formula, space group, functional, highest hole effective mass in any crystal direction [m₀], vertical energy spacing from the valence band edge to the next band below [eV], minimum splitting between the top two valence bands near the VBM [eV], magnitude of the exchange splitting of the valence band edge [eV]
ZnIn2SnP4, "I-4, No. 82", r²SCAN, 0.45, 0.00, 0.00, 0.00